Computed values

Compound, Case, Theory, Closest bonding distance of adsorbate Hf to surface Pt [Å], Closest bonding distance of adsorbate Cl to surface Pt [Å], Largest change in Hf-Cl bond length on adsorption [Å]
"HfCl4/Pt(111), clean surface", "coverage 0.94 per nm², intact", r2SCAN+rVV10, 2.52, 2.42, 0.213